Calculated properties

AlZr(112̄0) (P6̄m2), 9.2 Å film by r2SCAN -> E_vac − EF 3.1 eV